Calculated properties

## layered hexagonal (held flat) GaN with Zn on 6.25% of the cation sites and W on 2.08% of the cation sites, stress-free, one quasi-random Ga44Zn3WN48 cell
DFT (LDA) results
remark: not checked against measurements
ΔE relative to wurtzite: 424.3 meV per formula unit

## gaseous P(SiH3), name: (silyl)phosphorus
G0W0@ωB97X-D3(BJ)//ωB97X-D3(BJ) results
remark: not checked against measurements
E_B of occupied level 1 (numbered from the HOMO, degenerate levels grouped): 9.8 eV
E_B of occupied level 2 (numbered from the HOMO, degenerate levels grouped): 10.2 eV
E_B of occupied level 3 (numbered from the HOMO, degenerate levels grouped): 11.0 eV
E_B of occupied level 4 (numbered from the HOMO, degenerate levels grouped): 12.8 eV
E_B of occupied level 5 (numbered from the HOMO, degenerate levels grouped): 13.1 eV
E_B of occupied level 6 (numbered from the HOMO, degenerate levels grouped): 16.2 eV

## Ta2C (tantalum hemicarbide) [P-3m1, #164], dissolved Au, element-rich limits at μ_i = μ_i(pure element) or where a vacancy formation energy reaches zero, other compounds neglected
PBEsol on r²SCAN geometries results
remark: not checked against measurements
equilibrium interstitial diffusion activation energy Q in the Ta-rich limit, measured from its lowest-energy site: 6.68 eV
equilibrium interstitial diffusion activation energy Q in the C-rich limit, measured from its lowest-energy site: 7.68 eV

## Si-doped cubic SrTiO3 (Pm-3m) with 6.25% of the Ti sites substituted (1.0×10²¹ cm⁻³), periodically repeated neutral dopants, lattice constants fixed at the undoped r2SCAN values, no SOC
LAK on r²SCAN geometries results
remark: the same calculation in HSE06 missed its lab check
calculated change in the gap between the host-like VBM and CBM on doping: -0.038 eV

## elementary step Mo(N(CH3)2)4(NH3)* → Mo(N(CH3)2)4* + NH3* on the Mo/N-terminated β-Mo2N(001) surface
harmonic transition-state theory on rev-vdW-DF2 results
remark: this method missed its lab check on barriers; the barrier may be far too high, as the path may not begin at the reactant's lowest pose; no saddle, as the path falls straight to the products; further bonds break past the saddle
200 °C forward rate constant, log10(k/s⁻¹): 10.2
300 °C forward rate constant, log10(k/s⁻¹): 10.7
400 °C forward rate constant, log10(k/s⁻¹): 11.1

## hydroxylated hexagonal La2O3(0001), with 10.0 OH per nm², surface O atom (bonded to H and La, and to Al of the adsorbate; 1.1 Å above the adsorbate-free surface's top heavy atom) beside the adsorbed product of the step O-H* + O-AlMe(OiPr)* → (O)2Al(OiPr)* + CH4 (earlier: AlMe2(OiPr) monomer binds at O-H and loses Me as CH4), coverage 0.83 per nm²
r²SCAN ΔSCF on r²SCAN+rVV10 geometries results
remark: its lab check passed, but had no case like this; one of several forms of this termination; the surface is metastable, as it has a lower form; the substrate's O line converged slowly; the product may have lower forms
O 1s XPS shift due to initial-state effects, measured from the substrate's own peak: 1.52 eV

## oxidation by aqueous H2SO5 of the Ge–H bond in SiGe modeled as a GeH2(SiH3)–H cluster, 3 additional explicit water molecules, 1 M preassociated etchant, single-step oxidation
LC-ωPBE-D3(BJ)/SMD//B3LYP-D4 results
remark: this method missed its lab check
complexation free energy at 25 °C (reactant complex minus separated reactants): 29.1 kJ mol⁻¹
ΔG‡ relative to separated reactants for Ge-O bond formation, H-O bond formation, Ge-H bond breaking, O-O bond breaking and H transfer, 25 °C: 150.6 kJ mol⁻¹
free energy of the product complex with respect to the isolated reactants at 25 °C: -372.8 kJ mol⁻¹

## V_O defect in the interface region of a-HfO2 on a-Al2O3, 5.5 Å into the a-HfO2 from interface 1
HISS results
remark: one site in one model; shallow levels aren't counted; a lower structure may be missing
stable charge state at the a-HfO2 VBM: 2 e
most stable charge state when E_F lies at the CBM of a-HfO2: 0.00 e